{"compound": "Mn3Ru3Sn2", "space_group": "P4mm", "method": "PBEsol", "crystal density [g/cm^3]": 10.16, "average distance from each atom to its closest neighbor [Å]": 2.634, "unit cell dimension a [Å]": 3.990, "lattice parameter c [Å]": 7.241, "average Ru-site bond length (12 nearest neighbors) [Å]": 2.757}